formula & space group & system & theory & remark & result \\
\hline
Y2ScN3 & P-3m1 & (11-20) surface, 8.4 Å film & SOGGA & doubtful: the gap is so narrow that the bands may be crossed or inverted & computed band gap 0.1 eV \\
Cl2 Fr1 I1 & R-3m, No. 166 & - & r2SCAN meta-GGA & - & energy of formation -1.4 eV per atom \\
Mg5VO6 & C2/m & (010) surface, 4.5 Å film & mBEEF & - & computed band gap 0.0 eV \\
Ag1 Au3 La2 Sn4 & P-4m2, No. 115 & neutral Ag$_{\mathrm{Sn}}$ defect (site 2 of 3), 30-atom simulation cell, with respect to the elemental phases & N12 & doubtful: it includes the strain energy of another functional's geometry & defect formation energy 0.6 eV \\
Se1 Si1 & Cmc2$_{1}$, No. 36 & 2D slab, 2-layer stack & HSE06+D3 & doubtful & computed band gap 0.8 eV \\
Sr4Pd2Au & R-3m & - & PET-OMAD-S (machine-learned potential) & - & energy of formation -0.5 eV per atom \\
Li2O & Pnma & (001) surface, 11.7 Å film & EV93 & - & ionization potential 3.4 eV \\
Cu1 H2 K1 & I-42d, No. 122 & - & DFT-LDA & - & mean electron mass 0.39 electron masses \\
Au1 Si1 Y1 & Pnma, No. 62 & (001) surface plane, 7.7 Å thin film & GGA-PBEsol & - & density of states within about 0.2 eV of the Fermi level 0.612 states/eV per atom \\
Al1 Po2 Tl1 & I4/mcm, No. 140 & - & r2SCAN meta-GGA & - & elastic constant C44 15.77 GPa; Poisson's ratio (Hill average) 0.269; longitudinal speed of sound in a polycrystal 2.302 km/s; transverse speed of sound in a polycrystal 1.293 km/s; elastic Debye temperature 132.3 K \\
Cl1 Cu1 Se2 & P2$_{1}$/c, No. 14 & - & rVV10 & - & hole mass (harmonic mean over directions) 1.210 m_e \\
Au6 Si1 Sr1 & R-3m, No. 166 & (11-20) surface plane, 10.1 Å thin film & GGA-PBEsol & - & work function 4.7 eV \\
V & Pm-3n, No. 223 & neutral O$_{\mathrm{i}}$ defect, 32-atom simulation cell, with respect to the elemental phases & optPBE-vdW & doubtful: it includes the strain energy of another functional's geometry & defect formation energy -3.8 eV \\
Fe4 Hf5 Ta1 & P4/mmm, No. 123 & (110) surface plane, 4.4 Å thin film & r2SCAN meta-GGA & - & surface energy 2.3 J/m² \\
TiNi2Ga & P4/mmm & (110) surface, 6.4 Å film & HSE06 hybrid DFT & doubtful: it includes the strain energy of another functional's geometry & surface energy 1.5 J/m² \\
Ca1 Ge1 Sr1 & F-43m, No. 216 & (110) surface plane, 13.0 Å thin film & GGA-PBEsol & - & ionization potential 3.1 eV \\